{"compound": "B0.31Si0.31Na0.25P0.13O1.535 glass", "method": "r2SCAN with HSE06's shift", "remark": "a learned potential made the glass", "calculated Tauc gap [eV]": 6.878, "refractive index at 633 nm": 1.470}
{"compound": "Ge10Sb21Se10Te59 glass", "method": "r2SCAN with HSE06's shift", "remark": "a learned potential made the glass; this method failed a lab check: Tauc gap, between like materials", "calculated Tauc gap [eV]": 0.648}